Computed values

When a Si dangling bond (backed by three O) with added CH3 near the interface of SiO2 on Si(001) (3.1 Å into the amorphous SiO2 from interface 1) is calculated with HISS (remark: one site in one model; the site was built around H, so may be tight; a lower structure may be missing; not checked against measurements), the E_bind (>0 = bound) relative to free CH3•, charge 0 before and after is 4.25 eV, the binding energy (positive if bound) relative to a free CH3 radical (Fermi level at the VBM of Si) is 3.83 eV, the binding energy (positive if bound) relative to a free CH3 radical (Fermi level at mid-gap of Si) is 4.25 eV and the binding energy (positive if bound) relative to a free CH3 radical (Fermi level at the CBM of Si) is 4.25 eV.